- ordered W0.25Mo0.75N [P-6m2, hexagonal], neutral point defect V_Mo (site 1 of 2), supercell size: 32 atoms: DFT-PBE mean density of states in a window of roughly ±0.4 eV centred on E_F 0.397 states/eV per atom